formula, case, functional, remark, result
β-Si₃N₄(0001) with mixed NH₂ (6.0 per nm²) and NH (6.0 per nm²) termination, "reaction N-H* + Si(nPr)Cl3 → N-Si(nPr)Cl2* + HCl (first ligand exchange), 1.50 nm² simulation cell", ωB97M-V//r2SCAN+rVV10 with a CCSD(T) cluster correction, r2SCAN+rVV10 missed its lab check on barriers, activation barrier relative to the adsorbed state 0.57 eV; apparent activation energy (TS relative to the separated reactants) -0.01 eV
clean W(110) surface, "reaction MoOF4 → MoF4* + O* at a full inhibitor layer of acetylacetone (enol) (bound by Hacac → C5H7O2* + ½ H2; 2.7 per nm²), 1.48 nm² periodic slab model", r2SCAN+rVV10, "not checked against measurements; from a constrained structure, not a true saddle; the adsorbed precursor is ionized, so this holds only at about one per cell", activation energy from the adsorbed state 1.34 eV